{"formula": "P substituting for Si at the interface between CaF2 and the Si(111) substrate", "case": "0.49×10¹⁴ per cm²", "xc": "r²SCAN", "remark": "includes band bending; an idealized interface; this method failed its lab check", "dopant-induced potential step at the CaF2/Si interface (positive when CaF2 bands rise relative to Si) [eV]": -0.24}
{"formula": "Pt(111) on MgTiO3(10−14) (ilmenite structure)", "xc": "r²SCAN+rVV10", "remark": "this method failed a lab check: a work of adhesion's change between two substrates", "work of separation [J/m^2]": 1.04, "work of adhesion (lesser of the work of separation and twice the metal surface energy) [J/m^2]": 1.04, "Young–Dupré contact angle [degrees]": 120}